DFT results

[DFT-LDA] (100)-oriented AlSc2N3 surface (space group C2/m, #12), t_film = 9.2 Å: ionisation energy = 4.34 eV
[HSE06@PBE] (010)-oriented Cd3SeTe2 surface (space group Imm2, #44), t_film = 6.9 Å: ionisation energy = 5.91 eV
[DFT-LDA] (11-20)-oriented ordered Ga0.5Al0.5N surface (space group P3m1, #156), t_film = 4.7 Å: ionisation energy = 5.70 eV
[HSE06@PBE] (11-20)-oriented BiLaS3 surface (space group P3m1, #156), t_film = 9.2 Å: ionisation energy = 5.71 eV
[HSE06@PBE] (110)-oriented ordered Mg0.5Zn0.5O surface (space group P4/mmm, #123), t_film = 8.5 Å: ionisation energy = 5.90 eV
[revTPSS] (10-10)-oriented wurtzite aluminum nitride surface, t_film = 8.1 Å: ionisation energy = 5.59 eV; vs experimental value: AlN (P63mc): ionisation energy 9.5 eV (air-exposed epitaxial film, unchanged after sputter and anneal, synchrotron ARUPS)
[GGA-PBE] Ga5P2As3 (space group R3m), (11-20) surface, 6.0 Å film: ionisation energy = 5.16 eV
[rSCAN] GeC (germanium carbide) (space group P6_3/mmc, #194), sheet, number of layers: 5: ionisation energy = 5.17 eV
[PBE+D3(BJ)] ordered GaTe0.5Se0.5 (space group R3m, #160), sheet, number of layers: 2 (remark: doubtful): ionisation energy = 5.49 eV
[GGA-PBE] (11-20)-oriented TaSiC2 surface (space group R3m, #160), t_film = 6.4 Å: ionisation energy = 4.23 eV
[DFT-LDA] ZnSnSSe (space group R3m, #160), sheet, number of layers: 3 (remark: doubtful): ionisation energy = 5.00 eV
[GGA-PBE] SiO2 (silicon dioxide) (space group Pna2_1, #33), (010) slab, t_film = 14.2 Å: ionisation energy = 8.05 eV; vs experimental value: SiO2 (amorphous): ionisation energy 9.4 eV